DFT results

Q: What does r²SCAN+rVV10 give for monoclinic ordered Hg0.5Cd0.5S (space group P21/m)?
A: The effective hole mass for density of states calculations is 0.98 m₀, the hole effective density of states (Nv) at room temperature is 2.4e+19 per cm³ and the VB1–VB2 splitting is 0.05 eV.

Task: estimate the DFT-r2SCAN result for LaPtGeSi (space group Cmcm).
Answer: elastic tensor component C11 181 GPa, elastic tensor component C12 77.0 GPa, elastic tensor component C13 66.0 GPa, elastic tensor component C22 192 GPa, elastic tensor component C23 89.5 GPa and elastic tensor component C33 195 GPa

Q: What does DFT-r2SCAN give for tetragonal La2CuIn8 (space group P4/mmm)?
A: The elastic tensor component C11 is 95.3 GPa, the elastic tensor component C12 is 34.4 GPa, the elastic tensor component C13 is 39.8 GPa, the elastic tensor component C33 is 99.0 GPa, the elastic tensor component C44 is 20.6 GPa and the elastic tensor component C66 is 35.1 GPa.

Task: estimate the DFT-r2SCAN result for trigonal Sr5Ta4O15 (space group P-3c1).
Answer: incompressibility 138 GPa

Q: What does DFT-r2SCAN give for tetragonal LaMg9Rh2 (space group I41/amd)?
A: The La 5d projected DOS at the Fermi level (states/eV per La atom) is 1.49, the La 4f projected DOS at the Fermi level (states/eV per La atom) is 0.10 and the Rh 4d projected DOS at the Fermi level (states/eV per Rh atom) is 0.39.

Q: What does DFT-r2SCAN give for MgCu4P2 (space group R-3m)?
A: The elastic tensor component C11 is 184 GPa, the elastic tensor component C12 is 119 GPa, the elastic tensor component C13 is 64.7 GPa, the elastic tensor component C33 is 131 GPa, the elastic tensor component C44 is 9.7 GPa and the elastic tensor component C14 is 11.7 GPa.

Task: estimate the r²SCAN+U result for tetragonal CaMn2O4 (space group I41/a).
Answer: formation energy from the elements -2.4 eV atom⁻¹

Task: estimate the DFT-r2SCAN result for tetragonal LaRuRhGa2 (space group I-4m2).
Answer: magnitude of the Ga quadrupole coupling constant 10.9 MHz and position of the highest-frequency peak in the gallium NQR spectrum 5.74 MHz